At the vdW-DF-C09 level, the (110) surface of PbZrF6 (space group Cmme) (9.3 Å film) shows an ionization energy of 8.48 eV.
At the r²SCAN level, the (1 1 0) face of orthorhombic ZnTiO₃ (space group Cmc2₁, no. 36) (thickness t = 11.8 Å) shows an ionization energy of 7.33 eV.
At the r²SCAN level, the (101̄0) face of rhombohedral Mg₂SeTe (space group R3̄m, no. 166) (thickness t = 10.4 Å) shows an ionization energy of 4.48 eV.
According to r²SCAN, the (0 0 1) face of tetragonal Rb₃Mn₂Br₇ (space group I4/mmm, no. 139) (thickness t = 13.6 Å) (remark: not the ground state) has an ionization energy of 4.63 eV.
At the r2SCAN+rVV10 level, the (112̄0) face of hexagonal In₃AlO₆ (space group P6̄m2, no. 187) (thickness t = 6.8 Å) shows an ionization energy of 6.22 eV.
At the HSE06 level, the (1 1 0) face of orthorhombic TlCuZrSe₃ (space group Cmcm, no. 63) (thickness t = 3.7 Å) shows an ionization energy of 4.86 eV.
According to r²SCAN, the (112̄0) face of rhombohedral SrBiO₃ (space group R3̄, no. 148) (thickness t = 9.1 Å) has an ionization energy of 5.37 eV.
At the HISS level, a 2D slab of monoclinic Ta₂W₂S₇Se (space group Cm, no. 8) (layer count 2) (remark: doubtful) shows an ionization energy of 6.24 eV.
According to BEEF-vdW, the (1 0 0) face of tetragonal CrSnO₄ (space group I4̄m2, no. 119) (thickness t = 3.8 Å) has an ionization energy of 6.34 eV.
According to PBEsol+D3(BJ), the (1 0 0) face of orthorhombic GaAl₂As₃ (space group Pmn2₁, no. 31) (thickness t = 12.1 Å) has an ionization energy of 5.22 eV.
According to HSE06, the (11-20) surface of Cd5S2Se3 (space group R3m) (6.3 Å film) has an ionization energy of 6.26 eV.
At the HSEsol level, the (1 1 0) face of monoclinic CsK₄H₅ (space group C2/m, no. 12) (thickness t = 11.5 Å) shows an ionization energy of 3.90 eV.
At the HISS+SOC level, the (1 0 0) face of tetragonal Cs₂CuAuBr₆ (space group I4/mmm, no. 139) (thickness t = 3.8 Å) shows an ionization energy of 6.67 eV.
At the HSE06 level, the (1 1 0) face of monoclinic AgAsO₃ (space group C2/m, no. 12) (thickness t = 12.2 Å) shows an ionization energy of 7.22 eV.
According to PBEsol, the (1 1 0) face of monoclinic KCuH₂ (space group C2/m, no. 12) (thickness t = 8.3 Å) has an ionization energy of 3.33 eV.
At the PBEsol level, the (112̄0) face of Gadox (Gd₂O₂S) (thickness t = 7.6 Å) shows an ionization energy of 4.39 eV.
According to r²SCAN, the (0 0 1) face of monoclinic NiWO₄ (space group P2₁/c, no. 14) (thickness t = 10.0 Å) has an ionization energy of 6.94 eV.
At the r²SCAN level, the (1 0 0) face of monoclinic Na₂CN₂ (space group C2/m, no. 12) (thickness t = 11.8 Å) shows an ionization energy of 4.23 eV.
At the optB86b-vdW level, a sheet of YFBr2 (space group Immm) (4 layers) shows an ionization energy of 7.51 eV.
According to MS-PBEl, a 2D slab of trigonal SnBr₂ (space group P3̄m1, no. 164) (layer count 2) has an ionization energy of 6.36 eV.
According to LDA+U, a 2D slab of orthorhombic CuGeO₃ (space group Pmma, no. 51) (layer count 2) (remark: not the ground state) has an ionization energy of 7.15 eV.
According to mBEEF, a 2D slab of γ-H₄NBr (1L nanosheet) has an ionization energy of 7.62 eV.
According to HSE12, the (110) surface of Cd2ZnSe3 (space group Cmc21) (4.1 Å film) has an ionization energy of 6.72 eV.
At the LAK level, the (0 0 1) face of tetragonal Al₂MoO₆ (space group P4₂/mnm, no. 136) (thickness t = 17.1 Å) shows an ionization energy of 5.51 eV.
At the r²SCAN level, a neutral Te-on-Zr antisite in a sheet of ZrTeS4 (36-atom cell) shows an ionization energy of 6.28 eV.
At the PBEsol level, the (1 1 0) face of monoclinic Li₂CaBr₄ (space group C2/m, no. 12) (thickness t = 16.2 Å) shows an ionization energy of 7.03 eV.
At the r2SCAN+D3(BJ) level, the (1 0 0) face of tetragonal BeZn₃Te₄ (space group I4̄2m, no. 121) (thickness t = 14.9 Å) shows an ionization energy of 5.69 eV.
At the r2SCAN+D3(BJ) level, the (1 0 0) face of tetragonal Rb₂AsOF₅ (space group I4mm, no. 107) (thickness t = 8.9 Å) shows an ionization energy of 6.52 eV.
At the LDA level, a 2D slab of Mo₂S₂SeTe (remark: doubtful) shows an ionization energy of 5.18 eV.
At the HISS+SOC level, the (001) surface of LiCdBO3 (space group P-1) (5.5 Å film) shows an ionization energy of 7.49 eV.
According to r²SCAN, the (0 1 0) face of monoclinic KHO (space group P2₁/c, no. 14) (thickness t = 5.9 Å) has an ionization energy of 4.00 eV.
According to mBEEF, a sheet of MnS2 has an ionization energy of 6.28 eV.